Calculated properties

At the DFT-PBEsol level, PbSrHfZrO6 [F-43m] (on the lattice of BaSrHfZrO6) shows a mean nearest-neighbor separation of 2.241 Å and an average nearest-neighbor distance at the 12-coordinate Pb site of 2.932 Å.